Computed values

When Pt$_6$NiBi (#123) is calculated with HSE03 (remark: doubtful: the run may have ended in a false, metastable or unconverged electronic or spin state), the net magnetization is 0.27 μ_B/atom.
When Cr$_4$AgHgSe$_8$ (#216) (spins up-up-down-down) is calculated with r2SCAN, the net magnetization is 0.00 μ_B/atom.
When MoCu$_3$S$_4$ (#215) is calculated with PBEsol, the net magnetization is 0.06 μ_B/atom.
When Mn4C3O (Cmmm) is calculated with PBEsol, the net magnetization is 1.12 μ_B/atom.
We ran PBEsol on Mn$_2$Fe$_4$CoNi$_5$ (#25) and found that its net magnetization is 1.23 μ_B/atom.
We ran PBEsol on GdOH (#166) and found that its net magnetization is 2.33 μ_B/atom.
When Fe$_2$Ga (#164) is calculated with r2SCAN, the net magnetization is 1.67 μ_B/atom.
We ran r2SCAN on FeIrPt₆ (I4/mmm) (+1% biaxial strain in the (001) plane) and found that its net magnetization is 0.62 μ_B/atom.
When VAu$_3$ (#221) (spins up-up-down-down) is calculated with r2SCAN, the net magnetization is 0.00 μ_B/atom.
We ran PBEsol on GdZn$_2$Ge$_2$ (#139) (on the lattice of GdCu2Ge2) and found that its net magnetization is 1.39 μ_B/atom.
When Cs$_2$IrF$_6$ (cesium hexafluoroiridate(IV)) (#225) is calculated with AM05, the net magnetization is 0.11 μ_B/atom.
When CoZr$_4$N$_5$ (#87) (spins ferromagnetic) is calculated with LDA, the net magnetization is 0.24 μ_B/atom.
We ran r2SCAN on Ce2FeGe4 (Amm2) (+1% uniaxial strain along [100]) and found that its net magnetization is 0.29 μ_B/atom.
We ran PBEsol on Li$_2$CrBr$_4$ (#12) (+1.6% biaxial strain in the (010) plane) and found that its net magnetization is 0.00 μ_B/atom.
We ran r2SCAN on Ca$_3$NbFe$_2$S$_9$ (#164) and found that its net magnetization is 0.56 μ_B/atom.
When ordered MnCo$_2$Ge$_{0.75}$Si$_{0.25}$ (#166) is calculated with PBEsol, the net magnetization is 1.25 μ_B/atom.
We ran PBEsol on NpFe$_2$ (#227) and found that its net magnetization is 0.31 μ_B/atom. When NpFe2 (Fd-3m) is measured, the saturation moment per atom is 0.867 μB (cubic Laves phase (MgCu2 type), magnetization).
We ran BEEF-vdW on W$_2$VSnS$_8$ (#44) (-2.25% biaxial strain in the (010) plane, other dimensions held) and found that its net magnetization is 0.11 μ_B/atom.
When Rb$_3$MnO$_4$ (#121) (at 1 GPa) is calculated with PBEsol, the net magnetization is 0.25 μ_B/atom.
We ran PBEsol on RuIrCo4 (C2/m) and found that its net magnetization is 1.28 μ_B/atom.
We ran r2SCAN on Mo$_4$CoRh (#216) and found that its net magnetization is 0.26 μ_B/atom.
We ran r2SCAN on CrPd2 (P21/m) and found that its net magnetization is 0.00 μ_B/atom.
When FeCo$_9$Pt$_2$ (#156) is calculated with LDA, the net magnetization is 1.45 μ_B/atom.
When MgVCo$_4$Ga$_2$ (#123) is calculated with MS0 (remark: doubtful), the net magnetization is 0.22 μ_B/atom.